Simulation summary

According to N12, Pb3Zn3SeTe5 (space group Cm) (remark: doubtful: it includes the strain energy of another functional's geometry) has a formation energy of -0.27 eV per atom.